Calculated properties

- CsAuP2S7 (C2/c): r2SCAN+rVV10 computed min. direct gap (incl. SOC) 1.78 eV
- Cl6NaPoRb (No. 149): r2SCAN+rVV10 in-plane (ab) hole effective mass 36 mₑ, hole mass parallel to the c-axis 16 mₑ
- Cl6CrTlY (No. 5): r2SCAN + spin-orbit coupling MAE/V 0.22 MJ/m³, magnetic anisotropy ΔE 0.37 meV per magnetic atom, magnetization due to electron spin 0.18 T
- VCrFe14 (Cmmm): DFT-r2SCAN plasma frequency ω_p 4.21 eV, RMS Fermi velocity 4.34 ×10⁵ m/s, electrical resistivity times electron MFP 13.5 ×10⁻¹⁶ Ω m², lowest Drude plasma frequency 3.87 eV, max. plasma freq. 4.49 eV, figure of merit ρλ along the optimal transport axis 12.1 ×10⁻¹⁶ Ω m²
- CrV3S6 (P-1): DFT-r2SCAN Bader volume averaged over Cr sites 9.6 Å^3, Bader volume averaged over V sites 9.3 Å^3, Bader volume averaged over S sites 22.1 Å^3
- B4NbTaW2 (No. 25): DFT-r2SCAN per-atom electron population of the occupied B(2p) states 2.5, DOS-weighted average of E − E_F over occupied B 2p states -5.52 eV
- Pd5Sb2Te2 (No. 12): DFT-HSE06 computed band gap including spin-orbit coupling 0.00 eV
- Ba2In2Se5 (No. 61): r2SCAN + spin-orbit coupling VB spin splitting 0.00 meV, VB spin-splitting coefficient α 0.00 eV Å, conduction-band spin splitting 0.00 meV, conduction-band spin-splitting coefficient α 0.00 eV Å
- NiPtRh3 (No. 12): DFT-r2SCAN average volume per atom 14 A^3/atom
- IrPdSc2 (No. 225): DFT-r2SCAN intensity reflection coefficient at 450 nm 31 %, intensity reflection coefficient at 550 nm 52 %, intensity reflection coefficient at 633 nm 65 %, intensity reflection coefficient at 650 nm 67 %
- In4Mg6Sr (No. 187): DFT-r2SCAN stiffness coefficient c11 62.2 GPa, stiffness coefficient c12 36.0 GPa, stiffness coefficient c13 23.4 GPa, stiffness coefficient c33 82.4 GPa, stiffness coefficient c44 27.9 GPa
- In3Sc4Si (No. 25): DFT-r2SCAN shortest In–Si bond length 2.71 Å, shortest Sc–Si bond length 2.80 Å, In–In nearest-neighbor distance 2.83 Å, shortest Sc–In bond length 2.91 Å
- BeCdTe2 (No. 115): DFT-HSE06 computed band-gap energy 2.4 eV
- AgCl6Re (No. 148): DFT-r2SCAN Bader volume averaged over Ag sites 18.6 Å^3, Bader volume averaged over Re sites 12.6 Å^3, Bader volume averaged over Cl sites 26.2 Å^3
- GaNaS4Si (No. 63): DFT-r2SCAN per-atom electron population of the occupied Ga(4s) states 0.9, centroid of the occupied Ga 4s PDOS (E_VBM = 0) -7.69 eV, per-atom electron population of the occupied Ga(4p) states 1.6, per-atom electron population of the occupied Si(3p) states 2.1, per-atom electron population of the occupied S(3p) states 4.7, centroid of the occupied S 3p PDOS (E_VBM = 0) -2.61 eV
- V4As3 (C2/m): DFT-r2SCAN Bader volume averaged over V sites 11.1 Å^3, Bader volume averaged over As sites 21.4 Å^3
- Ir3P4RhY2 (No. 115): DFT-r2SCAN formation enthalpy -1.1 eV/atom
- RbSbB2O6 (Pmn21): DFT-r2SCAN computed volume deformation potential of the minimum direct band gap -8.16 eV, B 67.4 GPa
- Ni2PdY3 (No. 123): DFT-r2SCAN L* (CIELAB colour) 73, colour parameter a* 3, b* 5, chroma C* 6
- Tl2VBr4F2 (I4/mmm): DFT-HSE06 magnitude of the largest V magnetic moment within atomic spheres 0.75 μB
- AlGa2Zr5 (No. 140): DFT-r2SCAN Bader volume averaged over Zr sites 18.6 Å^3, Bader volume averaged over Ga sites 23.1 Å^3, Bader volume averaged over Al sites 26.5 Å^3
- In3Mg (No. 123): DFT-r2SCAN imaginary part of the interband dielectric function at 3 eV 4.5, imaginary part of the interband dielectric function at 5 eV 0.89
- Ca2Ir4CuGe3 (P-4m2): DFT-r2SCAN average Bader charge of Ca 1.45 e, average Bader charge of Ir -1.02 e, average Bader charge of Cu 0.12 e, average Bader charge of Ge 0.35 e
- AlPt4Ti3 (No. 51): DFT-r2SCAN average volume per atom 15 A^3/atom